DFT results

formula  symmetry  system  functional  remark  result
intermetallic MgAgBi  P4/nmm  -  HSE06  -  wavenumber of the lowest-lying optical phonon at the Brillouin zone centre (negative if imaginary) 34.24 cm-1
intermetallic Co2Al3  P-3m1  -  PBEsol  -  wavenumber of the lowest-lying optical phonon at the Brillouin zone centre (negative if imaginary) 203.4 cm-1
CuPt-ordered AsIn2Sb  R3m  -  PET-OMat-S (machine-learned potential)  metallic, and in good metals electrons carry most of the heat; the lattice part leaves out scattering by electrons, so may be too high  wavenumber of the lowest-lying optical phonon at the Brillouin zone centre (negative if imaginary) 33.38 cm-1; mean κ_lat (T = 300 K) 8.857 W/(m K); κ_ph(300 K) perpendicular to the c axis 8.960 W/(m K); phonon thermal conductivity along the c-axis at 300 K 8.650 W/(m K); Tr(κ_L)/3 at 300 K with zero isotopic mass variance 8.884 W/(m K)
CGeSc2Ti  P4/mmm  -  PBEsol  -  wavenumber of the lowest-lying optical phonon at the Brillouin zone centre (negative if imaginary) 110.1 cm-1
MgO6SeSn  P312  -  LDA  -  wavenumber of the lowest-lying optical phonon at the Brillouin zone centre (negative if imaginary) 113.8 cm-1; average high-frequency dielectric constant 3.922; isotropically averaged refractive index n(λ → ∞) 1.980; birefringence (n_e − n_o) -0.201
NaMgP (sodium magnesium phosphide)  F-43m  constrained to the NaMgAs lattice  PBEsol  -  wavenumber of the lowest-lying optical phonon at the Brillouin zone centre (negative if imaginary) 216.3 cm-1
CaAl2O4 (calcium aluminum oxide)  P21/m  +1.6% equibiaxial strain in (001)  r2SCAN  -  wavenumber of the lowest-lying optical phonon at the Brillouin zone centre (negative if imaginary) 145.5 cm-1
Cd2Zn4Se3Te3  P3m1  -  r2SCAN  -  wavenumber of the lowest-lying optical phonon at the Brillouin zone centre (negative if imaginary) 22.92 cm-1; mean κ_lat (T = 300 K) 3.969 W/(m K); κ_ph(300 K) perpendicular to the c axis 4.461 W/(m K); Tr(κ_L)/3 at 300 K with zero isotopic mass variance 4.048 W/(m K)
SSe3Ti2  Pm  ε_[100] = +1.5%, uniaxial  rVV10  -  wavenumber of the lowest-lying optical phonon at the Brillouin zone centre (negative if imaginary) -80.83 cm-1
BaAg2Si2  I4/mmm  on the lattice of BaAg2Ge2  rev-vdW-DF2  -  wavenumber of the lowest-lying optical phonon at the Brillouin zone centre (negative if imaginary) 61.19 cm-1
intermetallic HfTiNbZn  P4mm  -  HSE06  -  wavenumber of the lowest-lying optical phonon at the Brillouin zone centre (negative if imaginary) 115.2 cm-1
Al2AsIn2N2P  Pmm2  +1% equibiaxial strain in (100)  PBEsol  -  wavenumber of the lowest-lying optical phonon at the Brillouin zone centre (negative if imaginary) 83.57 cm-1
AgAlS2 (silver aluminum sulfide)  P3m1  -0.5% equibiaxial strain in (10-10)  PBEsol  -  wavenumber of the lowest-lying optical phonon at the Brillouin zone centre (negative if imaginary) 49.75 cm-1
Zr4O (zirconium oxide)  Pm-3m  -  HSE06  -  wavenumber of the lowest-lying optical phonon at the Brillouin zone centre (negative if imaginary) 163.4 cm-1
intermetallic Au2AgIn  P4/mmm  -  HSE06  -  wavenumber of the lowest-lying optical phonon at the Brillouin zone centre (negative if imaginary) 58.10 cm-1
Si2C3  I-4m2  at 5 GPa  PBEsol  -  wavenumber of the lowest-lying optical phonon at the Brillouin zone centre (negative if imaginary) 228.2 cm-1; mean κ_lat (T = 300 K) 98.69 W/(m K); κ_ph(300 K) perpendicular to the c axis 106.2 W/(m K); Tr(κ_L)/3 at 300 K with zero isotopic mass variance 105.4 W/(m K)
L12 FePd3  Pm-3m  -  r2SCAN  -  wavenumber of the lowest-lying optical phonon at the Brillouin zone centre (negative if imaginary) 130.7 cm-1
SnSi3 (tin silicide)  Cm  +3% equibiaxial strain in (001)  PBEsol  -  wavenumber of the lowest-lying optical phonon at the Brillouin zone centre (negative if imaginary) 59.15 cm-1
1:2 ordered perovskite Ba3CaO9Ta2  -  -  MACE-MPA-0 (machine-learned potential)  -  wavenumber of the lowest-lying optical phonon at the Brillouin zone centre (negative if imaginary) 61.81 cm-1
As5Ga6P  C222  -  GFN1-xTB (tight binding)  -  wavenumber of the lowest-lying optical phonon at the Brillouin zone centre (negative if imaginary) 61.01 cm-1
AsBaFe2P  I4mm  ε_[100] = +0.75%, uniaxial  PET-OMat-S (machine-learned potential)  -  wavenumber of the lowest-lying optical phonon at the Brillouin zone centre (negative if imaginary) 89.30 cm-1
Mg2S3TeZn2  P3m1  -  r2SCAN  -  wavenumber of the lowest-lying optical phonon at the Brillouin zone centre (negative if imaginary) 40.15 cm-1
Ge3S2Sn2Te3  Cm  ε_[100] = +1%, uniaxial  PET-MAD-S 1.6 (machine-learned potential)  -  wavenumber of the lowest-lying optical phonon at the Brillouin zone centre (negative if imaginary) 37.04 cm-1
NaBaSb (sodium barium antimonide)  P4/nmm  -  PET-OMat-S (machine-learned potential)  -  wavenumber of the lowest-lying optical phonon at the Brillouin zone centre (negative if imaginary) 54.12 cm-1; mean κ_lat (T = 300 K) 1.922 W/(m K); κ_ph(300 K) perpendicular to the c axis 2.103 W/(m K); phonon thermal conductivity along the c-axis at 300 K 1.560 W/(m K); Tr(κ_L)/3 at 300 K with zero isotopic mass variance 1.929 W/(m K)
OSrTeZn  P63mc  -  r2SCAN  -  wavenumber of the lowest-lying optical phonon at the Brillouin zone centre (negative if imaginary) 42.59 cm-1; average high-frequency dielectric constant 5.452; isotropically averaged refractive index n(λ → ∞) 2.335
Cs2SrCdBi2  P-4m2  on the lattice of Cs2SrMgBi2  PBEsol  -  wavenumber of the lowest-lying optical phonon at the Brillouin zone centre (negative if imaginary) 38.60 cm-1
Sc2AlN3 (scandium aluminum nitride)  I4/mmm  pressurized to 3 GPa  HSE06  -  wavenumber of the lowest-lying optical phonon at the Brillouin zone centre (negative if imaginary) 101.5 cm-1
intermetallic TaNi5  F-43m  ε_[111] = +1.2%, uniaxial  PBEsol  -  wavenumber of the lowest-lying optical phonon at the Brillouin zone centre (negative if imaginary) 95.70 cm-1
CaO4Te  P2/c  -  HSE06  -  wavenumber of the lowest-lying optical phonon at the Brillouin zone centre (negative if imaginary) 100.2 cm-1
Rb5HBr3F  Cm  -  r2SCAN  -  wavenumber of the lowest-lying optical phonon at the Brillouin zone centre (negative if imaginary) 30.38 cm-1; average high-frequency dielectric constant 2.406; isotropically averaged refractive index n(λ → ∞) 1.551
Sr3Au2Mg2P4 (strontium gold magnesium phosphide)  P-3m1  constrained to the Sr3Ag2Mg2P4 lattice  PBEsol  -  wavenumber of the lowest-lying optical phonon at the Brillouin zone centre (negative if imaginary) 47.29 cm-1
GeNaSb  P63mc  +2% equibiaxial strain in (0001)  PBEsol  -  wavenumber of the lowest-lying optical phonon at the Brillouin zone centre (negative if imaginary) 33.31 cm-1